Calculated properties

| compound | space group | method | result |
|---|---|---|---|
| Na4Sb(PO4)3 | R32 | r2SCAN+rVV10 | heat of formation -2.25 eV/atom |
| Na2BeF4 | I4/m | DFT (r2SCAN) | heat of formation -3.15 eV/atom |
| Li2PdH4 | Cmce | DFT (r2SCAN) | pressure coefficient of the mean refractive index 62.85 10⁻³ per GPa; largest longitudinal-mode acousto-optic figure of merit 262.57 10⁻¹⁵ s³/kg; maximum Brillouin figure of merit n⁷p²/(ρv) 7432.3 10⁻⁹ m² s/kg |
| HfSb | P63/mmc | phonons alone in r2SCAN, at 300 K | r2SCAN electron mean free path at 300 K 6.1 nm |
| Tc2RuSi2 | I4/mmm | DFT (r2SCAN) | heat of formation -0.51 eV/atom |
| VRhGe | Pnma | DFT (r2SCAN) | maximum local magnetic moment 1.93 μ_B; saturation magnetisation μ_0M_s 0.00 T; magnitude of the spin polarization at the Fermi level 0.0 %; energy of the lowest non-ferromagnetic order relative to the ferromagnetic state -103 meV per magnetic atom |
| PmTaO4 | P21/c | DFT (r2SCAN) | atomic volume 13.1 Å3/atom |
| NaAgSn2Te3 | R3m | DFT (PBE) | computed bandgap energy 0.47 eV |
| K3AgBr4 | Pm-3m | DFT (r2SCAN) | electronic dielectric constant 3.09 |
| Sr7ClF13 | P3 | r2SCAN, of the electrons alone, at long wavelengths | refractive index 1.534; optical anisotropy Δn 0.001 |
| YGa2 | P6/mmm | DFT (r2SCAN) | electrical resistivity of a square nanowire 8 nm wide at 300 K (r2SCAN) 37.7 micro-ohm cm |
| thallium tin triiodide | Cmcm | r2SCAN+rVV10 | atomic volume 39.4 Å3/atom |